Crystal	Case	Functional	Remark	Sc dopant segregation energy from the center of the film (negative favors segregation) [eV per Sc]
free-standing HfO<sub>2</sub> slab (parent phase: monoclinic P21/c, orientation: (001), cation layers: 6)	2×1 cell, bare, 2 Sc_Hf + 1 V_O per 53 Å² cell, dopants in the second cation layer	r²SCAN+rVV10	this method missed its lab check	-0.125
freestanding (001)-oriented ZrO<sub>2</sub> thin film 6 cation layers thick, cut from the ferroelectric orthorhombic Pca2_1 phase	P ∥ c, 1×2 supercell of area 53 Å², 2 OH⁻/H⁺ adsorbate pairs on the +/− polar faces, 2 Sc on Zr sites plus 1 V_O, dopants in the first cation layer at the + face	r²SCAN+rVV10	this method missed its lab check; includes a lasting rearrangement of the host; the doped film is only metastable with the dopants in the middle; includes a lasting rearrangement of the host with the dopants in the middle; includes a rearrangement of a face with the dopants in the middle	-0.173